Simulation summary

DD-RSH-CAM predicts that a K atom occupying a Zn lattice site in ordered Mg0.5Zn0.5Se in P-4m2 (ordered alloy) has a distance from the K atom to its nearest neighbour, Se (charge -1) of 2.91 Å and a displacement of the K atom from the lattice site (charge -1) of 0.06 Å.